Computed values

According to r2SCAN, the (100) facet of rocksalt yttrium monosulfide (space group Fm-3m) has a specific surface energy of 0.65 J/m².
According to PBEsol, LaPd4Sn12 (space group Im-3) has a shear modulus of elasticity of 17 GPa and an E-modulus of 47 GPa.